Simulation summary

RbK₂CrH₆ in Fm-3m was studied in r²SCAN shifted to the HSE06 gap, where its refractive index n (λ → ∞) equals 1.66, its clamped-ion dielectric permittivity ε(∞) equals 2.76, its index of refraction n for 589 nm light equals 1.69, its constringence equals 31, its direct absorption edge (α = 1 μm⁻¹) equals 4.96 eV and its calculated absorption onset energy minus bandgap equals 0.19 eV. C₁₆H₁₂N₂ in P2₁/c was studied in r²SCAN+rVV10 shifted to the HSE06 gap, where its refractive index n (λ → ∞) equals 1.83, its clamped-ion dielectric permittivity ε(∞) equals 3.33, its index of refraction n for 589 nm light equals 1.89, its long-wavelength birefringence equals 0.547, its refractive-index anisotropy at 589 nm equals 0.626 and its constringence equals 18. Rb₂PuSe₃ in C2/m was studied in r²SCAN+rVV10 shifted to the HSE06 gap, where its refractive index n (λ → ∞) equals 2.46, its clamped-ion dielectric permittivity ε(∞) equals 6.06, its index of refraction n for 589 nm light equals 2.26, its long-wavelength birefringence equals 0.373, its refractive-index anisotropy at 589 nm equals 0.615 and its direct absorption edge (α = 1 μm⁻¹) equals 1.38 eV. beta-Li₂SnO₃ was studied in r²SCAN shifted to the HSE06 gap, where its refractive index n (λ → ∞) equals 1.82, its clamped-ion dielectric permittivity ε(∞) equals 3.30, its index of refraction n for 589 nm light equals 1.84, its long-wavelength birefringence equals 0.033, its refractive-index anisotropy at 589 nm equals 0.034 and its constringence equals 45. A-site-ordered perovskite SrCu₃Ti₄O₁₂ was studied in r²SCAN shifted to the HSE06 gap, where its refractive index n (λ → ∞) equals 2.35, its clamped-ion dielectric permittivity ε(∞) equals 5.54, its index of refraction n for 589 nm light equals 2.46, its constringence equals 17, its direct absorption edge (α = 1 μm⁻¹) equals 3.56 eV and its calculated absorption onset energy minus bandgap equals 0.32 eV. Within r²SCAN shifted to the HSE06 gap, NaAlP₂S₆ in Fdd2 is found to have a refractive index n (λ → ∞) of 2.16, a clamped-ion dielectric permittivity ε(∞) of 4.66, an index of refraction n for 589 nm light of 2.24, a long-wavelength birefringence of 0.188, a refractive-index anisotropy at 589 nm of 0.217 and a constringence of 20. K2Co3(SO4)3(OH)2·2H2O in Cmc21 was studied in r²SCAN+U shifted to the HSE06 gap, where its refractive index n (λ → ∞) equals 1.62, its clamped-ion dielectric permittivity ε(∞) equals 2.61, its index of refraction n for 589 nm light equals 1.63, its long-wavelength birefringence equals 0.012, its refractive-index anisotropy at 589 nm equals 0.013 and its constringence equals 66. Cs2HfSe3 in Cmcm was studied in r²SCAN+rVV10 shifted to the HSE06 gap, where its refractive index n (λ → ∞) equals 2.19, its clamped-ion dielectric permittivity ε(∞) equals 4.78, its index of refraction n for 589 nm light equals 2.40, its long-wavelength birefringence equals 0.178, its refractive-index anisotropy at 589 nm equals 0.449 and its direct absorption edge (α = 1 μm⁻¹) equals 2.38 eV. Within r²SCAN shifted to the HSE06 gap, Na₃Y₃PtO₈ in R-3m is found to have a refractive index n (λ → ∞) of 1.90, a clamped-ion dielectric permittivity ε(∞) of 3.61, an index of refraction n for 589 nm light of 1.94, a long-wavelength birefringence of 0.143, a refractive-index anisotropy at 589 nm of 0.157 and a constringence of 30. Within r²SCAN shifted to the HSE06 gap, K₃Sc₃TcO₈ in R-3m is found to have a refractive index n (λ → ∞) of 1.89, a clamped-ion dielectric permittivity ε(∞) of 3.56, an index of refraction n for 589 nm light of 1.92, a long-wavelength birefringence of 0.139, a refractive-index anisotropy at 589 nm of 0.156 and a constringence of 32. CsTl2NbSe4 in I222 was studied in r²SCAN+rVV10 shifted to the HSE06 gap, where its refractive index n (λ → ∞) equals 2.84, its clamped-ion dielectric permittivity ε(∞) equals 8.08, its index of refraction n for 589 nm light equals 3.10, its long-wavelength birefringence equals 0.181, its refractive-index anisotropy at 589 nm equals 0.863 and its direct absorption edge (α = 1 μm⁻¹) equals 0.76 eV. Within r²SCAN+rVV10 shifted to the HSE06 gap, Rb₆HCl₂F₃ in C2/m is found to have a refractive index n (λ → ∞) of 1.53, a clamped-ion dielectric permittivity ε(∞) of 2.34, an index of refraction n for 589 nm light of 1.55, a long-wavelength birefringence of 0.011, a refractive-index anisotropy at 589 nm of 0.013 and a constringence of 42. Na₂Mg₂BiP in P4mm was studied in r²SCAN shifted to the HSE06 gap with spin–orbit coupling, where its refractive index n (λ → ∞) equals 2.95, its clamped-ion dielectric permittivity ε(∞) equals 8.69, its index of refraction n for 589 nm light equals 3.45, its long-wavelength birefringence equals 0.085, its refractive-index anisotropy at 589 nm equals 0.200 and its direct absorption edge (α = 1 μm⁻¹) equals 1.15 eV. CaHf₁₅O₃₁ in P1 was studied in r²SCAN shifted to the HSE06 gap, where its refractive index n (λ → ∞) equals 2.08, its clamped-ion dielectric permittivity ε(∞) equals 4.31, its index of refraction n for 589 nm light equals 2.11, its long-wavelength birefringence equals 0.043, its refractive-index anisotropy at 589 nm equals 0.046 and its constringence equals 47. Within r²SCAN+U shifted to the HSE06 gap, InMoOF₂ in P4/mmm is found to have a refractive index n (λ → ∞) of 2.32, a clamped-ion dielectric permittivity ε(∞) of 5.39, an index of refraction n for 589 nm light of 2.61, a long-wavelength birefringence of 0.273, a refractive-index anisotropy at 589 nm of 0.221 and a direct absorption edge (α = 1 μm⁻¹) of 2.14 eV. Ni2UO2(PO4)2 in C2/m was studied in r²SCAN+U shifted to the HSE06 gap, where its refractive index n (λ → ∞) equals 1.86, its clamped-ion dielectric permittivity ε(∞) equals 3.45, its index of refraction n for 589 nm light equals 1.90, its long-wavelength birefringence equals 0.121, its refractive-index anisotropy at 589 nm equals 0.125 and its constringence equals 25. Within r²SCAN+U+rVV10 shifted to the HSE06 gap, Li₄VBr₆F in Cm is found to have a refractive index n (λ → ∞) of 1.82, a clamped-ion dielectric permittivity ε(∞) of 3.30, an index of refraction n for 589 nm light of 1.88, a long-wavelength birefringence of 0.012, a refractive-index anisotropy at 589 nm of 0.024 and a constringence of 16. Within r²SCAN shifted to the HSE06 gap, Cs₃PO₃F₂ in Fmm2 is found to have a refractive index n (λ → ∞) of 1.57, a clamped-ion dielectric permittivity ε(∞) of 2.47, an index of refraction n for 589 nm light of 1.58, a long-wavelength birefringence of 0.007, a refractive-index anisotropy at 589 nm of 0.008 and a constringence of 72. InGaF6 in R-3 was studied in r²SCAN shifted to the HSE06 gap, where its refractive index n (λ → ∞) equals 1.47, its clamped-ion dielectric permittivity ε(∞) equals 2.15, its index of refraction n for 589 nm light equals 1.47, its long-wavelength birefringence equals 0.001, its refractive-index anisotropy at 589 nm equals 0.001 and its constringence equals 85. Within r²SCAN+rVV10 shifted to the HSE06 gap, KCuZrCl₆ in P-31c is found to have a refractive index n (λ → ∞) of 1.83, a clamped-ion dielectric permittivity ε(∞) of 3.34, an index of refraction n for 589 nm light of 1.93, a long-wavelength birefringence of 0.102, a refractive-index anisotropy at 589 nm of 0.200 and a direct absorption edge (α = 1 μm⁻¹) of 2.64 eV. Sr₂UAmO₆ in P2₁/c was studied in r²SCAN+U shifted to the HSE06 gap, where its refractive index n (λ → ∞) equals 1.99, its clamped-ion dielectric permittivity ε(∞) equals 3.95, its index of refraction n for 589 nm light equals 2.04, its long-wavelength birefringence equals 0.025, its refractive-index anisotropy at 589 nm equals 0.026 and its constringence equals 20. Within r²SCAN+U shifted to the HSE06 gap, NiU₃O₁₀ in P-1 is found to have a refractive index n (λ → ∞) of 2.15, a clamped-ion dielectric permittivity ε(∞) of 4.63, an index of refraction n for 589 nm light of 2.23, a long-wavelength birefringence of 0.136, a refractive-index anisotropy at 589 nm of 0.162 and a constringence of 18. MgCd₂UO₆ in P2₁/c was studied in r²SCAN shifted to the HSE06 gap, where its refractive index n (λ → ∞) equals 2.08, its clamped-ion dielectric permittivity ε(∞) equals 4.33, its index of refraction n for 589 nm light equals 2.14, its long-wavelength birefringence equals 0.042, its refractive-index anisotropy at 589 nm equals 0.044 and its constringence equals 27. NaAg₂CeCl₈ in P2/m was studied in r²SCAN+rVV10 shifted to the HSE06 gap, where its refractive index n (λ → ∞) equals 3.18, its clamped-ion dielectric permittivity ε(∞) equals 10.1, its index of refraction n for 589 nm light equals 2.01, its long-wavelength birefringence equals 2.291, its refractive-index anisotropy at 589 nm equals 0.027 and its direct absorption edge (α = 1 μm⁻¹) equals 0.47 eV.